First-principles data

[r2SCAN, from the Fermi surface] ThPtCd (space group Pnma): directionally averaged Drude plasma energy = 3.47 eV
[r2SCAN, from the Fermi surface] monoclinic V6C5 (space group C2/m): directionally averaged Drude plasma energy = 3.18 eV